DFT results

OH-terminated amorphous SiO2 (4.1 OH nm⁻²), reaction OH* + HexSH → C6H13S* + H2O (HexSH = hexanethiol), 1.45 nm² supercell, gas pressure 10 Pa | transition-state theory on HSE06-D3(BJ)//r²SCAN+rVV10 (remark: r2SCAN+rVV10 missed its lab check on sticking probabilities; one patch of a glass that a learned potential made; the slab has a lower form) | log10 of the net turnover frequency in s⁻¹ at 150 °C, neglecting competing reactions -7.6 | log10 of the net turnover frequency in s⁻¹ at 250 °C, neglecting competing reactions -6.4 | log10 of the net turnover frequency in s⁻¹ at 350 °C, neglecting competing reactions -5.6 | log10 of the net turnover frequency in s⁻¹ at 450 °C, neglecting competing reactions -5.0
non-crystalline InGaZnO4 formed by cooling at 3 kelvin per picosecond, O atom (bonded to 1 In, 1 Ga and 1 Zn; 3.46 Å from the defect) at interstitial H (charge -1; as H on metal; nearest metals Zn at 1.6 Å, Zn at 1.7 Å, Ga at 2.7 Å, In at 2.9 Å and In at 3.3 Å) | r2SCAN meta-GGA (remark: not checked against measurements; a learned potential made the glass; usually not the lowest form at this charge; without the cell's charged background, about 0.2 eV higher per unit of positive charge; with the core hole its sign may differ) | initial-state oxygen 1s core-electron binding energy minus its mean value in the film without defects -0.29 eV | ΔEB(O 1s, initial state) with respect to the same site in the defect-free cell -0.05 eV
hydroxylated m-HfO2(-111) with 2.3 terminal and 2.3 bridging OH plus 2.3 H2O per nm², etch step *Hf + *OH + HF(g) + H2O(g) → *Hf-F + H2O(g) + H2O(g) (HF turning OH into H2O, with H2O as the proton's relay), in-plane supercell area: 1.31 nm2 | ωB97M-V//r²SCAN+rVV10 (remark: not checked against measurements; a better way to the gas may need less) | total desorption energy of both volatile products 1.85 eV
Cl/Si(100)-(2×1) at one Cl per dimer atom, aniline adsorbed, 1.18 nm² periodic slab model | r²SCAN+rVV10 | shift in the slab cell's dipole moment caused by adsorption (positive end towards vacuum counted as positive) -0.16 e Å | shift in the adsorption energy due to zero-point vibrations 0.02 eV | ΔS_ads^harm at 250 °C, 1 bar -155 J/(mol K)
Ru(0001), with a quarter layer of O in hcp hollows (2×2), N atom (bonded to 2 C and Zr; one of 2 alike) of intact adsorbed Zr(NMe2)4, coverage 0.99 per nm² | r²SCAN ΔSCF on r²SCAN+rVV10 geometries (remark: its lab check passed, but had no case like this; the hole is probably overscreened in this small cell) | N 1s core-level binding energy (CLBE, Fermi-level reference, aligned to one measured peak) 397.64 eV